When monoclinic In3BiPt [No. 8] is calculated with PET-OMat-S (machine-learned potential) (remark: doubtful: the cell and its end members may not have kept one structure), the In3Bi2–In3Pt2 mixing energy (P-3m1 endmembers as reference) is -2.697 meV/atom.